Calculations on an In atom (bonded to 5 O; to 4 O without the defect; 3.82 Å from the defect) at interstitial H (charge -1; as H on metal; nearest metals Ga at 1.6 Å, Ga at 2.0 Å, Ga at 2.8 Å, Zn at 3.3 Å and In at 3.4 Å) in amorphous InGaZnO4 of low density (4.75 g/cm³) with r2SCAN (remark: such values missed their lab check, which had only other elements; a learned potential made the glass; usually not the lowest form at this charge) yield a ¹¹⁵In nuclear quadrupole coupling constant (C_Q) of 259 MHz and an electric-field-gradient (EFG) asymmetry η of 0.36.